Computed values

The reaction N-Ta(NtBu)(NEt2)2* + H → N-Ta(NtBu)(NEt2)(NEtCHMe)* + H2 (hydrogen abstraction by a radical; following N-H* + Ta(NtBu)(NEt2)3 → N-Ta(NtBu)(NEt2)2* + HNEt2; the grafted Ta is bonded to one N of the surface) on θ-TaN(0001) capped by a complete NH layer in place of the next N plane (0.89 nm² surface cell) was studied in RPBE//r2SCAN+rVV10 (remark: not checked against measurements; its electronic state is in doubt; no saddle was found; the path ends above the lowest product, and the step's own rise may be far lower), where its overall energy barrier including desorption (largest rise from any state to a later one) equals 0.00 eV.
the reaction CH3OH* → CH3* + OH* on Ru(10-15) precovered with 1.2 dmpd per nm² (1.69 nm² cell, dmpd: 2,4-dimethylpentadienyl) was studied in r2SCAN+rVV10//rev-vdW-DF2 (remark: the same calculation in rev-vdW-DF2 missed its lab check on clean surfaces' barriers), where its E_TS − E_IS, with the adsorbed reactant as initial state equals 1.52 eV, its transition-state energy relative to the separately adsorbed products equals 2.77 eV and its transition-state energy relative to the gas-phase reactant equals 0.40 eV.
beryllium at the Σ9 (114)[1-10] symmetric tilt grain boundary in bcc molybdenum (solute swapped for a Mo atom 1.5 Å from the plane of the boundary, one per 0.84 nm² of boundary area) was studied in r2SCAN (remark: this method missed its lab check), where its impurity segregation energy with respect to the substitutional position in bulk Mo (negative = attractive) equals -0.58 eV.
Within transition-state theory with Eckart tunneling on PW6B95-D3(BJ)//ωB97X-D3(BJ), the gas-phase protolysis Sc(Me-amd)Cp2 + HI → Sc(Me-amd)CpI + CpH (Me-amd: N,N'-dimethylacetamidinate) (remark: the same calculation in ωB97M-V missed its lab check on rates) is found to have a log10 k at 100 °C (high-pressure limit, k in cm³ molecule⁻¹ s⁻¹) of -18.5, a log10 k at 200 °C (high-pressure limit, k in cm³ molecule⁻¹ s⁻¹) of -17.7, a log10 k at 300 °C (high-pressure limit, k in cm³ molecule⁻¹ s⁻¹) of -17.1 and a log10 k at 400 °C (high-pressure limit, k in cm³ molecule⁻¹ s⁻¹) of -16.7.
Within ωB97M-V//ωB97X-D3(BJ), the product complex of the gas-phase ligand exchange Mo((CH3)3CN)2Cl2 + AlH3 → MoH((CH3)3CN)2Cl + AlH2Cl (2S+1 = 1) (remark: not checked against measurements) is found to have a relative enthalpy at 298 K (vs. separated reactants) of -186.5 kJ mol⁻¹.
A Ga atom (bonded to 4 O; 3.89 Å from the defect) at interstitial H (charge -1; as H on metal; nearest metals Ga at 1.7 Å, In at 1.9 Å, In at 2.4 Å, Ga at 2.9 Å and Ga at 3.4 Å) in amorphous In-Ga oxide (In:Ga = 1:2) was studied in HSE06 on r2SCAN geometries (remark: such values missed their lab check; a learned potential made the glass; usually not the lowest form at this charge; the sign means little, as η is near 1), where its ⁷¹Ga quadrupole coupling C_Q (eQV_zz/h) equals -12.3 MHz.
V_O–N complex near the a-HfO2/a-InGa3Zn2O8 interface (0.7 angstroms inside the InGa3Zn2O8 (amorphous) from interface 1) was studied in TASK (remark: one site in one model; a metastable level in HSE06; includes a wider rearrangement of the stack; the same calculation in HSE06 missed its lab check), where its E_t − E_v (+4/+3), a-InGa3Zn2O8 equals 1.30 eV.
Within HSE06, an In dangling bond (backed by two As and one O) with added H near the interface of Al2O3 on In-terminated InAs(001) (0.5 Å into the InAs from interface 2, the lower cation-terminated (001) face of InAs against Al2O3) (remark: one site in one model) is found to have a total spin magnetisation in charge state 0 of 0.00 Bohr magnetons.